Simulation summary

compound; symmetry; theory; largest longitudinal piezoelectric stress coefficient [C/m²]; largest longitudinal piezoelectric strain coefficient [pC/N]; largest longitudinal piezoelectric voltage coefficient [mV m/N]; largest piezoelectric shear coefficient [pC/N]; hydrostatic piezoelectric coefficient [pC/N]; largest coupling of a longitudinal thickness vibration [%]
monoclinic Zn(OH)2; P2_1; r²SCAN+rVV10; 0.48; 8.4; 129.9; 21.0; 3.0; 2.9